RuCl2(CO)3 on the (0001) surface of ruthenium by detailed balance with unit sticking on rev-vdW-DF2 (remark: this method missed its lab check on binding energies; some starts fell apart, so it may be short-lived) → base-10 logarithm of the desorption rate constant in s⁻¹ at 200 °C -33.4, base-10 logarithm of the desorption rate constant in s⁻¹ at 300 °C -24.5, base-10 logarithm of the desorption rate constant in s⁻¹ at 400 °C -18.3
HMe-amd adsorbed on Co(0001), HMe-amd: N,N'-dimethylacetamidine by detailed balance with unit sticking on r²SCAN+rVV10//rev-vdW-DF2 (remark: the same calculation in rev-vdW-DF2 missed its lab check on binding energies) → base-10 logarithm of the desorption rate constant in s⁻¹ at 200 °C 1.3, base-10 logarithm of the desorption rate constant in s⁻¹ at 300 °C 4.4, base-10 logarithm of the desorption rate constant in s⁻¹ at 400 °C 6.6
C2H6 adspecies on the Si termination of tetragonal WSi2(112) by detailed balance with unit sticking on r²SCAN+rVV10//rev-vdW-DF2 (remark: the same calculation in rev-vdW-DF2 missed its lab check on binding energies) → base-10 logarithm of the desorption rate constant in s⁻¹ at 200 °C 11.7, base-10 logarithm of the desorption rate constant in s⁻¹ at 300 °C 12.0, base-10 logarithm of the desorption rate constant in s⁻¹ at 400 °C 12.1
Ni(CH2CHCH2)2 adsorbate on NiSi2(111), Si-terminated by detailed balance with unit sticking on r²SCAN+rVV10//rev-vdW-DF2 (remark: the same calculation in rev-vdW-DF2 missed its lab check on binding energies) → base-10 logarithm of the desorption rate constant in s⁻¹ at 200 °C -14.9, base-10 logarithm of the desorption rate constant in s⁻¹ at 300 °C -9.2, base-10 logarithm of the desorption rate constant in s⁻¹ at 400 °C -5.2
adsorbed CH3NH2 on Sc–Si-terminated ScSi(010) (lattice constants ordered c < a < b) by detailed balance with unit sticking on RPBE//rev-vdW-DF2 (remark: the same calculation in rev-vdW-DF2 missed its lab check on binding energies; the program warned about an electronic state) → base-10 logarithm of the desorption rate constant in s⁻¹ at 200 °C 9.9, base-10 logarithm of the desorption rate constant in s⁻¹ at 300 °C 10.9, base-10 logarithm of the desorption rate constant in s⁻¹ at 400 °C 11.5
SiBr2I2 adsorbed on Si-terminated TaSi2(10-12) by detailed balance with unit sticking on rev-vdW-DF2 (remark: this method missed its lab check on binding energies) → base-10 logarithm of the desorption rate constant in s⁻¹ at 200 °C 11.0, base-10 logarithm of the desorption rate constant in s⁻¹ at 300 °C 12.0, base-10 logarithm of the desorption rate constant in s⁻¹ at 400 °C 12.8
SiH2F2 adsorbed on Si-terminated C54-TiSi2(111) by detailed balance with unit sticking on rev-vdW-DF2 (remark: this method missed its lab check on binding energies; some starts fell apart, so it may be short-lived) → base-10 logarithm of the desorption rate constant in s⁻¹ at 200 °C 12.0, base-10 logarithm of the desorption rate constant in s⁻¹ at 300 °C 12.6, base-10 logarithm of the desorption rate constant in s⁻¹ at 400 °C 13.1
RhI3 adsorption on Si-terminated MnP-type RhSi(011), axes ordered b < a < c by detailed balance with unit sticking on RPBE//rev-vdW-DF2 (remark: the same calculation in rev-vdW-DF2 missed its lab check on binding energies) → base-10 logarithm of the desorption rate constant in s⁻¹ at 200 °C -18.1, base-10 logarithm of the desorption rate constant in s⁻¹ at 300 °C -11.8, base-10 logarithm of the desorption rate constant in s⁻¹ at 400 °C -7.4
SiH3Cl adsorbed on the (010) surface of NiSi with mixed Ni/Si termination (lattice parameters b < a < c) by detailed balance with unit sticking on rev-vdW-DF2 (remark: this method missed its lab check on binding energies; some starts fell apart, so it may be short-lived) → base-10 logarithm of the desorption rate constant in s⁻¹ at 200 °C 6.7, base-10 logarithm of the desorption rate constant in s⁻¹ at 300 °C 8.4, base-10 logarithm of the desorption rate constant in s⁻¹ at 400 °C 9.6
CH3NH2 adsorbed on Si-terminated ZrSi2(021) (axes c < a < b) by detailed balance with unit sticking on rev-vdW-DF2 (remark: this method missed its lab check on binding energies) → base-10 logarithm of the desorption rate constant in s⁻¹ at 200 °C 6.3, base-10 logarithm of the desorption rate constant in s⁻¹ at 300 °C 8.0, base-10 logarithm of the desorption rate constant in s⁻¹ at 400 °C 9.3
Al(CH3CH(CH3)O)Cl2 adsorbed on Al-terminated γ-TiAl(110) by detailed balance with unit sticking on optB88-vdW//rev-vdW-DF2 (remark: the same calculation in rev-vdW-DF2 missed its lab check on binding energies) → base-10 logarithm of the desorption rate constant in s⁻¹ at 200 °C -9.4, base-10 logarithm of the desorption rate constant in s⁻¹ at 300 °C -4.6, base-10 logarithm of the desorption rate constant in s⁻¹ at 400 °C -1.2
Cu(acac)2 adsorbed on Cu(111), acac: acetylacetonate by detailed balance with unit sticking on optB88-vdW//rev-vdW-DF2 (remark: the same calculation in rev-vdW-DF2 missed its lab check on binding energies) → base-10 logarithm of the desorption rate constant in s⁻¹ at 200 °C -1.0, base-10 logarithm of the desorption rate constant in s⁻¹ at 300 °C 2.2, base-10 logarithm of the desorption rate constant in s⁻¹ at 400 °C 4.5
SiHF3 adsorbed on Ir(211) by detailed balance with unit sticking on optB88-vdW//rev-vdW-DF2 (remark: the same calculation in rev-vdW-DF2 missed its lab check on binding energies) → base-10 logarithm of the desorption rate constant in s⁻¹ at 200 °C 11.9, base-10 logarithm of the desorption rate constant in s⁻¹ at 300 °C 12.4, base-10 logarithm of the desorption rate constant in s⁻¹ at 400 °C 12.6
Mo((CH3)3CN)2(N(CH3)2)2 adsorbed on Si-terminated hexagonal MoSi2(10-11) by detailed balance with unit sticking on rev-vdW-DF2 (remark: this method missed its lab check on binding energies; some starts fell apart, so it may be short-lived) → base-10 logarithm of the desorption rate constant in s⁻¹ at 200 °C 0.6, base-10 logarithm of the desorption rate constant in s⁻¹ at 300 °C 4.7, base-10 logarithm of the desorption rate constant in s⁻¹ at 400 °C 7.5
PhEt adsorbed on Mo(110), PhEt: ethylbenzene by detailed balance with unit sticking on RPBE//rev-vdW-DF2 (remark: the same calculation in rev-vdW-DF2 missed its lab check on binding energies) → base-10 logarithm of the desorption rate constant in s⁻¹ at 200 °C 9.3, base-10 logarithm of the desorption rate constant in s⁻¹ at 300 °C 10.8, base-10 logarithm of the desorption rate constant in s⁻¹ at 400 °C 11.8
SiBr2Cl2 adsorbate on Mo5Si3(110), Si-terminated by detailed balance with unit sticking on rev-vdW-DF2 (remark: this method missed its lab check on binding energies) → base-10 logarithm of the desorption rate constant in s⁻¹ at 200 °C 12.6, base-10 logarithm of the desorption rate constant in s⁻¹ at 300 °C 13.2, base-10 logarithm of the desorption rate constant in s⁻¹ at 400 °C 13.7
Al(acac)(CH3)2* on Rh(111), acac: acetylacetonate by detailed balance with unit sticking on optB88-vdW//rev-vdW-DF2 (remark: the same calculation in rev-vdW-DF2 missed its lab check on binding energies; a bond is so stretched that an adsorbate may be little more than its pieces; some starts fell apart, so it may be short-lived) → base-10 logarithm of the desorption rate constant in s⁻¹ at 200 °C -1.3, base-10 logarithm of the desorption rate constant in s⁻¹ at 300 °C 2.6, base-10 logarithm of the desorption rate constant in s⁻¹ at 400 °C 5.2
SiClF3 adsorbate on CoSi2(111), Si-terminated by detailed balance with unit sticking on optB88-vdW//rev-vdW-DF2 (remark: the same calculation in rev-vdW-DF2 missed its lab check on binding energies) → base-10 logarithm of the desorption rate constant in s⁻¹ at 200 °C 12.6, base-10 logarithm of the desorption rate constant in s⁻¹ at 300 °C 13.0, base-10 logarithm of the desorption rate constant in s⁻¹ at 400 °C 13.3
O2 adsorbed on the Co/Si termination of CoSi(100) by detailed balance with unit sticking on rev-vdW-DF2 (remark: this method missed its lab check on binding energies; some starts fell apart, so it may be short-lived) → base-10 logarithm of the desorption rate constant in s⁻¹ at 200 °C -7.6, base-10 logarithm of the desorption rate constant in s⁻¹ at 300 °C -3.4, base-10 logarithm of the desorption rate constant in s⁻¹ at 400 °C -0.5
MoOBr2 adsorbate on Mo3Si(110), Si-terminated by detailed balance with unit sticking on RPBE//rev-vdW-DF2 (remark: the same calculation in rev-vdW-DF2 missed its lab check on binding energies) → base-10 logarithm of the desorption rate constant in s⁻¹ at 200 °C -5.4, base-10 logarithm of the desorption rate constant in s⁻¹ at 300 °C -1.2, base-10 logarithm of the desorption rate constant in s⁻¹ at 400 °C 1.7
Rh(C2H4)2Cp adsorbed on Al/Rh-terminated RhAl(110) by detailed balance with unit sticking on r²SCAN+rVV10//rev-vdW-DF2 (remark: the same calculation in rev-vdW-DF2 missed its lab check on binding energies) → base-10 logarithm of the desorption rate constant in s⁻¹ at 200 °C 7.8, base-10 logarithm of the desorption rate constant in s⁻¹ at 300 °C 9.4, base-10 logarithm of the desorption rate constant in s⁻¹ at 400 °C 10.4
NiCl2 adsorbed on the Al/Ni termination of NiAl(110) by detailed balance with unit sticking on optB88-vdW//rev-vdW-DF2 (remark: the same calculation in rev-vdW-DF2 missed its lab check on binding energies) → base-10 logarithm of the desorption rate constant in s⁻¹ at 200 °C -15.6, base-10 logarithm of the desorption rate constant in s⁻¹ at 300 °C -10.0, base-10 logarithm of the desorption rate constant in s⁻¹ at 400 °C -6.1
CH3C(CH3)NH adsorbed on Al-terminated Al3Ta(110) by detailed balance with unit sticking on optB88-vdW//rev-vdW-DF2 (remark: the same calculation in rev-vdW-DF2 missed its lab check on binding energies) → base-10 logarithm of the desorption rate constant in s⁻¹ at 200 °C 3.7, base-10 logarithm of the desorption rate constant in s⁻¹ at 300 °C 5.9, base-10 logarithm of the desorption rate constant in s⁻¹ at 400 °C 7.4
CH3CHCH2/PtSi(011), Si-terminated, axes b < a < c by detailed balance with unit sticking on rev-vdW-DF2 (remark: this method missed its lab check on binding energies) → base-10 logarithm of the desorption rate constant in s⁻¹ at 200 °C 0.3, base-10 logarithm of the desorption rate constant in s⁻¹ at 300 °C 3.3, base-10 logarithm of the desorption rate constant in s⁻¹ at 400 °C 5.4
CF2O on the (110) surface of tungsten by detailed balance with unit sticking on rev-vdW-DF2 (remark: this method missed its lab check on binding energies; some starts fell apart, so it may be short-lived) → base-10 logarithm of the desorption rate constant in s⁻¹ at 200 °C 2.9, base-10 logarithm of the desorption rate constant in s⁻¹ at 300 °C 5.3, base-10 logarithm of the desorption rate constant in s⁻¹ at 400 °C 6.9
Al(hfac)Cl2 adsorbed on Al-terminated θ-CuAl2(001), hfac: hexafluoroacetylacetonate by detailed balance with unit sticking on rev-vdW-DF2 (remark: this method missed its lab check on binding energies) → base-10 logarithm of the desorption rate constant in s⁻¹ at 200 °C -8.6, base-10 logarithm of the desorption rate constant in s⁻¹ at 300 °C -3.8, base-10 logarithm of the desorption rate constant in s⁻¹ at 400 °C -0.4
CH3CCH on the Ru/Si-terminated CsCl-type RuSi(110) surface by detailed balance with unit sticking on optB88-vdW//rev-vdW-DF2 (remark: the same calculation in rev-vdW-DF2 missed its lab check on binding energies) → base-10 logarithm of the desorption rate constant in s⁻¹ at 200 °C 0.3, base-10 logarithm of the desorption rate constant in s⁻¹ at 300 °C 3.3, base-10 logarithm of the desorption rate constant in s⁻¹ at 400 °C 5.4
Al(acac)(CH3)2 on the Al/Ir-terminated IrAl(110) surface, acac: acetylacetonate by detailed balance with unit sticking on optB88-vdW//rev-vdW-DF2 (remark: the same calculation in rev-vdW-DF2 missed its lab check on binding energies; a bond is so stretched that an adsorbate may be little more than its pieces) → base-10 logarithm of the desorption rate constant in s⁻¹ at 200 °C 3.7, base-10 logarithm of the desorption rate constant in s⁻¹ at 300 °C 7.0, base-10 logarithm of the desorption rate constant in s⁻¹ at 400 °C 9.2
AlH2(CH3) adsorbate on RuAl(100), Al-terminated by detailed balance with unit sticking on rev-vdW-DF2 (remark: this method missed its lab check on binding energies) → base-10 logarithm of the desorption rate constant in s⁻¹ at 200 °C -6.9, base-10 logarithm of the desorption rate constant in s⁻¹ at 300 °C -2.6, base-10 logarithm of the desorption rate constant in s⁻¹ at 400 °C 0.4
Al(CH3)I2 adsorbed on Al-terminated Al3Ti(110) by detailed balance with unit sticking on optB88-vdW//rev-vdW-DF2 (remark: the same calculation in rev-vdW-DF2 missed its lab check on binding energies; some starts fell apart, so it may be short-lived) → base-10 logarithm of the desorption rate constant in s⁻¹ at 200 °C -3.0, base-10 logarithm of the desorption rate constant in s⁻¹ at 300 °C 0.5, base-10 logarithm of the desorption rate constant in s⁻¹ at 400 °C 2.9
CH2CHI on the (111) surface of platinum by detailed balance with unit sticking on rev-vdW-DF2 (remark: this method missed its lab check on binding energies) → base-10 logarithm of the desorption rate constant in s⁻¹ at 200 °C -5.0, base-10 logarithm of the desorption rate constant in s⁻¹ at 300 °C -1.1, base-10 logarithm of the desorption rate constant in s⁻¹ at 400 °C 1.7
Al(Me-amd)I2 adsorbed on Al/Co-terminated CoAl(110), Me-amd: N,N'-dimethylacetamidinate by detailed balance with unit sticking on r²SCAN+rVV10//rev-vdW-DF2 (remark: the same calculation in rev-vdW-DF2 missed its lab check on binding energies; an adsorbate has partly split; the slab's lower magnetic state isn't used) → base-10 logarithm of the desorption rate constant in s⁻¹ at 200 °C -21.8, base-10 logarithm of the desorption rate constant in s⁻¹ at 300 °C -14.9, base-10 logarithm of the desorption rate constant in s⁻¹ at 400 °C -10.0